Calculated properties

DFT (PBEsol) run on cobalt substituting for Al at the Σ11 (113)[1-10] symmetric tilt grain boundary in L1₂ Al3Sc, GB solute coverage = 0.9 atoms nm⁻² (remark: the solute's site lies off the boundary plane; the functionals differ on the solute's moment) finished: Co impurity moment = 0.37 μ_B